Simulation summary

Within r²SCAN+rVV10, monoclinic Nb2Rb3S11 in P21/c is found to have a number of 4p electrons per rubidium atom in filled states of 6.0, a rubidium 4p band centre (filled states only, valence band top at zero) of -10.58 eV, a number of 4d electrons per niobium atom in filled states of 3.9, a number of 3p electrons per sulfur atom in filled states of 4.4 and a sulfur 3p band centre (filled states only, valence band top at zero) of -3.00 eV.
Within DFT-r2SCAN, trigonal VCaSeO6 in P-31c is found to have an electron eff. mass (ab plane) of 4.4 m_0 and a me* along c of 48 m_0.
Within DFT-r2SCAN, Li3YNp2Se6 in C2/m is found to have an energy above the hull (EAH) of 11 meV atom⁻¹, a cohesive energy of the solid of 4.55 eV atom⁻¹, a volumetric mass density of 6.05 g/cm³ and a SOC-corrected formation energy of -1.785 eV atom⁻¹.
Within r²SCAN+rVV10, monoclinic InBiS2 in P21/m is found to have a DOS at EF with SOC of 0.02 per eV per atom.
Within DFT-r2SCAN, trigonal Zn2Cu2Ca3As4 in P-3m1 is found to have a ΔHf of -0.9 eV atom⁻¹.
Within r²SCAN+U, orthorhombic TiFe2Ba3O8 in Ama2 is found to have an electron effective mass for density of states calculations of 1.5 m_0, a 300 K effective density of conduction-band states NC of 4.5e+19 cm^-3, an E(next same-spin CB) − E(lowest CB) of 0.00 eV, a hole effective mass of 5.1 m_0, a density-of-states mass md* for holes of 8.7 m_0 and a NV (300 K) of 6.4e+20 cm^-3.
Within DFT-r2SCAN, tetragonal Zr2Yb2O5Se2 in I4/mmm is found to have a number of 2p electrons per oxygen atom in filled states of 4.9, a band center ε_2p − EF of occupied O states of -4.16 eV, a number of 4p electrons per selenium atom in filled states of 4.5 and a band center ε_4p − EF of occupied Se states of -1.74 eV.
monoclinic AuBa6As2P in P21/c was studied in r²SCAN+rVV10, where its volume equals 40 Å^3/atom.
Within DFT-r2SCAN, monoclinic NaScS2O8 in C2/m is found to have a hole eff. mass (b direction) of 2.0 m_0, an effective mass of holes at an angle of 21° to [101] of 2.9 m_0 and an effective mass of holes at an angle of 13° to [10−1] of 42 m_0.
Within r²SCAN+rVV10, monoclinic AgLuKTe3 in P21/m is found to have a zz component of the K electric-field-gradient tensor in its principal axis system of -0.42 ×10²¹ V/m², a K quadrupolar asymmetry parameter ηQ of 0.53, a K quadrupolar coupling constant CQ (absolute value) of 0.606 MHz, a highest K NQR frequency of 0.317 MHz, a zz component of the Ag electric-field-gradient tensor in its principal axis system of -3.49 ×10²¹ V/m² and an Ag quadrupolar asymmetry parameter ηQ of 0.04.
Within DFT-r2SCAN, orthorhombic RbLi6B2O6F in Pnma is found to have a number of 2p electrons per fluorine atom in filled states of 5.9 and a fluorine 2p band centre (filled states only, valence band top at zero) of -2.66 eV.
Within DFT-r2SCAN, Y4CuS3 in Cmmm is found to have a bulk elastic modulus of 85 GPa.
rhombohedral SmRbSe2 in R-3m was studied in r²SCAN+rVV10, where its bulk elastic modulus equals 40 GPa.
Within r²SCAN+U+rVV10, monoclinic CrScCl6 in C2 is found to have a Cr quadrupolar coupling constant CQ (absolute value) of 1.01 MHz and a highest Cr NQR frequency of 0.526 MHz.
Within DFT-r2SCAN, Ca11AlP9 in Iba2 is found to have a number of 3p electrons per aluminum atom in filled states of 2.0, a number of 3p electrons per phosphorus atom in filled states of 4.7 and a phosphorus 3p band centre (filled states only, valence band top at zero) of -1.69 eV.
orthorhombic SnPd2Ba in Pmmn was studied in DFT-r2SCAN, where its bulk elastic modulus equals 53 GPa.